AlN(0001), with NH2 on three in four of the top Al atoms and NH3 on the rest, recoil ejection of Al(NH3) from the surface, kick along the outward normal to the group Al(NH3) as a whole, which has 3 Al-N bonds to the surface and whose Al lies 2.54 Å below the highest atom, 1.00 nm² cell at 0 K by r²SCAN -> pre-kick mean Al-N bond length to the surface 1.87 Å, d(Al-N) within the group, prior to the kick 1.93 Å, mean N-H bond length within the group before the kick 1.04 Å, Σq_Bader of the group before the kick 2.34 e, Bader charge on the kicked Al atom before the kick 2.40 e, average Bader charge on the bonded N neighbours prior to recoil -2.39 e